First-principles data

[PBEsol] hexagonal ZrHfN2 (space group P-6m2), (11-20) face, 9.4 Å thick: vacuum work function = 3.9 eV
[BLYP] orthorhombic GeSc2SeTe3 (space group Imm2), (100) face, 8.7 Å thick: theoretical band-gap energy = 0.5 eV
[LDA] trigonal AlGa2AsSb2 (space group P3m1), neutral Sb-site vacancy (next to 3 Al and 1 Ga), 24-atom cell, μi = μi(pure element) (remark: doubtful: it includes the strain energy of another functional's geometry): formation energy = 3.2 eV
[PET-OMat-S (machine-learned potential)] Hf3Zr2TiN6 (space group P2/m): volume = 12 Å³ per atom